compound & symmetry & system & theory & remark & result \\
\hline
X2-Lu$_2$SiO$_5$ & - & (20-1) slab, terminated by O over O & r²SCAN & - & surface energy 1.2 J m⁻² \\
MgZn3Se4 & P-43m & interstitial H, in the growth that favours it most & r²SCAN with HSE06 band edges & - & ΔH$_f$ (E$_F$ = E$_{VBM}$ + E$_g$/2) 1.89 eV \\
enargite-type Cu$_3$SbS$_4$ & - & Cu-site vacancy, 4b (0.25 0.33 0.5), allowed μ$_i$ giving the lowest defect E$_{form}$ & r²SCAN with HSE06 band edges & further charges may be stable & defect formation energy at the valence band maximum (q = -1) 0.55 eV \\
Mg$_{0.75}$Zn$_{0.25}$V$_2$O$_4$ & I4$_1$/a, No. 88 & randomly mixed alloy & r²SCAN+U & - & enthalpy of formation -2.6 eV/atom \\
tetragonal AlV$_2$O$_4$ & I4$_1$/amd, No. 141 & (001) slab, terminated by V$_2$O$_4$ over Al & r²SCAN & - & work function 3.7 eV \\
trigonal BaSr$_2$O$_3$ & P-3m1, No. 164 & (10-10) slab, terminated by O (out of SrO) over Sr (out of SrO) and BaO, from the bulk band edges & HSE & - & CBM depth below vacuum 1.3 eV \\
SrYF5 & C2/c & interstitial H & r²SCAN with HSE06 band edges & - & transition level (+/-) above E$_v$ 6.20 eV; transition level (+/-) below E$_c$ 3.28 eV \\
Sr$_{0.5}$Ba$_{0.5}$S$_3$ & P-42$_1$m, No. 113 & randomly mixed alloy & HSE & - & separation between the VBM and the conduction-band edge close to wave vector (0, 0, 0.13) 2.54 eV \\